Within r2SCAN+U, a neutral Co-site vacancy in cobalt(II) pyrovanadate (Co₂V₂O₇) (P2₁/c) (in the cobalt-rich limit, 4e position at fractional coordinates 0.31, 0.11, 0.18) is found to have a ΔM_tot of 3 Bohr magnetons. Within r2SCAN, a neutral Ti-site vacancy in Ba₃Ti₂O₇ (Fmm2) (Ti-rich) is found to have a ΔM_tot of 0.0 Bohr magnetons. Within r2SCAN, a neutral Zn vacancy in Zn(OH)2 (P212121) (Zn-rich) is found to have a ΔM_tot of 0.0 Bohr magnetons. A neutral Cd-site vacancy in MgHg₂CdTe₄ (I4̄2m) (Cd-rich) was studied in r2SCAN+rVV10, where its ΔM_tot equals 0.0 Bohr magnetons.